First-principles data

At the AM05 level, a (1 0 0)-oriented surface of MnP-type FeP (Pnma) (film thickness 10.2 Å) (remark: not the ground state) shows a total magnetic moment per atom of 0.38 μ_B/atom.
According to DFT-PBE, a (1 0 0)-oriented surface of ZrCoH₃ (Cmcm) (film thickness 5.3 Å) has a total magnetic moment per atom of 0.11 μ_B/atom.
According to DFT (LDA), a 2D sheet of VPBr (P3m1) (2 ML) has a total magnetic moment per atom of 0.33 μ_B/atom.
At the WC level, Mn₂SbBi (P6̄m2) shows a total magnetic moment per atom of 1.71 μ_B/atom.